DFT results

## MgZn3O4 [Cm]
DFT (PBEsol) results
formation enthalpy: -1.80 eV per atom

## CdSnSSe [No. 123]
DFT (PBE) results
formation enthalpy: -0.42 eV per atom

## Li2PdH4 [No. 139]
DFT (PBE) results
formation enthalpy: -0.36 eV per atom

## Ga2CS [No. 160]
MS2 results
formation enthalpy: -0.02 eV per atom

## ordered Cs0.5Na0.5TaO3 [No. 123]
LAK results
remark: doubtful: it includes the strain energy of another functional's geometry
formation enthalpy: -2.83 eV per atom

## ordered LiTa0.5Nb0.5O3 [No. 123]
DFT (LDA) results
formation enthalpy: -2.89 eV per atom

## Pb3STe2 [I4/mmm]
DFT (PBE) results
formation enthalpy: -0.40 eV per atom

## Na6NP [No. 187]
PET-MAD-S 1.6 (machine-learned potential) results
formation enthalpy: -0.08 eV per atom

## molybdenum(IV) selenide, 2D sheet
PET-MAD-S 1.6 (machine-learned potential) results
formation enthalpy: -0.74 eV per atom

## ordered CdS0.8Se0.2 [No. 71]
PET-MAD-S 1.6 (machine-learned potential) results
formation enthalpy: -0.73 eV per atom

## RbPbBr2I [No. 123]
PBE+D3(BJ) results
formation enthalpy: -1.36 eV per atom

## HfSi2C2Sn [No. 156]
MACE-MPA-0 (machine-learned potential) results
formation enthalpy: 0.36 eV per atom

## ordered Hf1.5Ti1.5N2 [No. 155]
PET-OMat-S (machine-learned potential) results
formation enthalpy: -1.46 eV per atom

## PbAl2HfO6 [No. 123]
r2SCAN+rVV10 results
formation enthalpy: -2.81 eV per atom

## Hf2TiN3 [C2/m]
PET-OMat-S (machine-learned potential) results
formation enthalpy: -1.79 eV per atom

## LuScTa2O8 [No. 3]
SevenNet-0 (machine-learned potential) results
formation enthalpy: -3.29 eV per atom

## dilead silicate [No. 139]
DFT (PBE) results
formation enthalpy: -1.62 eV per atom
experiment: Pb2SiO4 (phase not stated): formation enthalpy -1363.1 kJ/mol (298 K)

## rock-salt CdS [Fm-3m]
DFT (PBE) results
formation enthalpy: -0.50 eV per atom
experiment: CdS (greenockite, P63mc): formation enthalpy -161.9 kJ/mol (298.15 K)

## BaSrW2O6 [Fm-3m]
r2SCAN+rVV10 results
remark: doubtful: it includes the strain energy of another functional's geometry
formation enthalpy: -2.62 eV per atom

## antifluorite dimagnesium germanide [No. 225]
DFT (r2SCAN) results
formation enthalpy: -0.34 eV per atom
experiment: formation enthalpy -115 kJ/mol, or -0.399 eV/atom (CaF2 type (C1), 298 K)

## K2Be2AsSb [P-6m2]
PET-MAD-S 1.6 (machine-learned potential) results
formation enthalpy: -0.43 eV per atom

## CuH4GaO4 [P2/m]
PBE+D3(BJ) results
formation enthalpy: -0.97 eV per atom

## WMo [P21/m]
MS2 results
remark: doubtful: it includes the strain energy of another functional's geometry
formation enthalpy: 0.00 eV per atom

## ordered Sn3.5Ge1.5C [No. 156]
MACE-MPA-0 (machine-learned potential) results
formation enthalpy: 0.46 eV per atom